Computed values

We ran PBEsol on HfZr3Mo2Si4 (Amm2, orthorhombic) (biaxial ε_∥ = +1%, (001) plane) and found that its D(E) averaged from about 0.2 eV below to about 0.2 eV above E_F is 0.363 states/eV per atom, its energy relative to the unstrained structure is 3.524 meV per atom and its mean in-plane stress σ_∥ (positive = tensile) is 3.288 GPa.
We ran r2SCAN on Y4CuZnGa2 (R-3m) and found that its calculated band-gap energy is 0.0 eV.
We ran r²SCAN+rVV10 on C6H4BrAsO2 (P1, triclinic) (at p = 2 GPa) and found that its calculated direct band gap is 2.831 eV.
When ZrTa2Fe3 (P4/mmm, tetragonal) is calculated with r2SCAN, the transverse sound velocity v_t of the polycrystalline aggregate is 2.581 km s⁻¹ and the Debye temperature Θ_D from the average sound velocity is 348.5 K.
When In4Al3PAs6 (R3m) is calculated with SevenNet-0 (machine-learned potential), the Hill shear modulus is 21.60 GPa, the polycrystalline Young's modulus (Hill) is 57.13 GPa, the elastic tensor component C11 is 86.65 GPa, the elastic tensor component C12 is 41.14 GPa, the elastic tensor component C13 is 34.03 GPa and the elastic tensor component C33 is 90.39 GPa.
When C4H5N3Te (P-1, triclinic) is calculated with rVV10, the calculated band-gap energy is 2.3 eV.
We ran r2SCAN on CsNa2Bi (Fm-3m, cubic) and found that its calculated direct band gap is 0.653 eV.
We ran HISS on PdPtSi2 (Pmc21, orthorhombic) and found that its bulk modulus K is 189 GPa.